formula	space group	method	remark	magnetization M [μB/atom]
W4Si8N16F	P63mc	r2SCAN meta-GGA	-	0.00
TaNi2Pd	Pmmn	r2SCAN meta-GGA	-	0.00
Nb2Ti2HfC4As	No. 194	r2SCAN meta-GGA	-	0.00
NdRb3Sb2O6	No. 164	r2SCAN meta-GGA	4f moments left out	0.00
ThGaAcN2	No. 11	r2SCAN meta-GGA	-	0.00
MoPtO4	No. 14	r2SCAN+U	-	0.00
Nb2SnS4	No. 166	r2SCAN+rVV10	-	0.00
AlGaO3	No. 161	r2SCAN meta-GGA	-	0.00
Mo4TaTi	No. 123	r2SCAN meta-GGA	-	0.00
HfY3N4	No. 166	r2SCAN meta-GGA	-	0.00
Ru7U4Ge6	No. 229	r2SCAN meta-GGA	-	0.39
WTaHf3Si3N	No. 182	r2SCAN meta-GGA	-	0.00
Cu2SiS3	Imm2	HSE06 hybrid DFT	-	0.00
TlLi2NaP2O7	No. 20	r2SCAN+rVV10	-	0.00
NaBa2AlO4	Pnma	HSE06 hybrid DFT	-	0.00
Ga2BAs3	No. 36	r2SCAN meta-GGA	-	0.00
Cr5Si2B6	No. 38	r2SCAN meta-GGA	-	0.00
Al4Ni3YO12	No. 204	r2SCAN meta-GGA	-	0.15
ThY2O4ClF	No. 164	r2SCAN+rVV10	-	0.00
NdPtSb	F-43m	r2SCAN meta-GGA	4f moments left out	0.00
Zr5Hf2B4N4	No. 166	r2SCAN meta-GGA	-	0.00
ordered K0.5Na0.5NbO3	No. 99	HSE06 hybrid DFT	-	0.00
HgSrTe2	No. 156	r2SCAN+rVV10	-	0.00
MgLiSiS	No. 166	r2SCAN meta-GGA	-	0.00
Ac2NaSbO6	No. 14	r2SCAN meta-GGA	-	0.00
Mn2SnO6	P42/mnm	r2SCAN meta-GGA	-	0.00
ordered SrNdGa0.75Al0.25O4	No. 5	rev-vdW-DF2	4f moments left out	0.00
PdAlF6	P-1	r2SCAN meta-GGA	the magnetic order is undecided	0.00
ZrCuRbSeS2	No. 63	HSE06 hybrid DFT	-	0.00
Ta3B2C2	P63/mmc	r2SCAN meta-GGA	-	0.00
SnSc5B8Sb	No. 156	r2SCAN+rVV10	-	0.00
ordered Sn0.5Ge2.5As	No. 160	r2SCAN+rVV10	-	0.00